Computed values

Crystal & Space group & Case & Functional & Remark & Result \\
\hline
β-gallium oxide & C2/m & Be$_{Ga}$-C$_{O}$ pair, charge 0, spin 1/2, on the Ga site with 4 O at a mean 1.84 Å and the O site with 3 Ga at a mean 1.87 Å, about C1 symmetry, nucleus: Ga with 4 O at 1.81 to 2.01 Å, 2.83 Å from the atom with the most spin & PBEsol on HSE06 geometries & this charge is never the stable one & quadrupole coupling eQVzz/h of ⁶⁹Ga 48.1 MHz; net spin on the atom (in its Voronoi cell) 0.017 electrons \\
hexagonal gallium nitride & - & point defect Rh$_{i}$, charge +1, spin 1, about C3v symmetry, nucleus: Ga with 4 N at 1.84 to 2.13 Å and 1 Rh at 2.30 Å, 2.3 Å from the atom with the most spin, mean of 3 alike & HSE06 hybrid DFT & - & quadrupole coupling eQVzz/h of ⁶⁹Ga -60.3 MHz; field-gradient asymmetry η 0.21; net spin on the atom (in its Voronoi cell) -0.007 electrons; net s spin on the atom (in its PAW sphere) -0.004 electrons; net p spin on the atom (in its PAW sphere) -0.005 electrons; net d spin on the atom (in its PAW sphere) -0.001 electrons \\